Q: What does CCSD(T)//ωB97X-D3(BJ) give for the O-loss channel forming IrCl₃⁻ in DEA to gaseous IrOCl₃ (remark: not checked against measurements; a large triples correction; a ground state's spin is unsure)?
A: The thermochemical threshold Eth(0 K) is 0.51 eV.

Q: What does PBE0-D3(BJ) give for gaseous InMe2(NCO)?
A: The electric dipole moment is 4.99 D, the HOMO energy, E_HOMO is -7.52 eV, the calculated ε_LUMO − ε_HOMO is 6.16 eV, the vibrational zero-point energy is 220.5 kJ mol⁻¹, the S°_298 is 412 J/(mol K) and the harmonic wavenumber of the strongest infrared band is 2321 cm⁻¹.